First-principles data

We ran DFT-r2SCAN on the (010) facet of TiSiC2 (Pmc2_1) (11.9-Å-thick slab) and found that its surface formation energy is 2.3 J/m².
We ran DFT-HSE06 on the (101) facet of MgTiAu4 (P4/mmm) (12.7-Å-thick slab) (remark: doubtful: it includes the strain energy of another functional's geometry) and found that its surface formation energy is 1.5 J/m².
We ran DFT (LDA) on the (010) surface of YWO4 (Cmmm) (10.3 Å film) (remark: doubtful: it includes the strain energy of another functional's geometry) and found that its surface formation energy is 0.9 J/m².
We ran vdW-DF2 on the (10-11) facet of YAlSi2 (P-3m1) (13.5-Å-thick slab) (remark: doubtful: it includes the strain energy of another functional's geometry) and found that its surface formation energy is 1.0 J/m².
We ran AM05 on the (110) facet of Nb2W2Mo (Fmm2) (9.1-Å-thick slab) (remark: doubtful: it includes the strain energy of another functional's geometry) and found that its surface formation energy is 3.4 J/m².
When the (001) surface of epsilon-Cu3Sn (Pmmn) (14.3 Å film) is calculated with PET-OMAD-S (machine-learned potential), the surface formation energy is 0.9 J/m².
When the (010) facet of MgPd2 (Pnma) (8.2-Å-thick slab) is calculated with DFT-PBEsol, the surface formation energy is 1.5 J/m².
When the (11-20) facet of Sc4C2SSe (P-6m2) (6.9-Å-thick slab) is calculated with DFT-PBEsol, the surface formation energy is 1.6 J/m².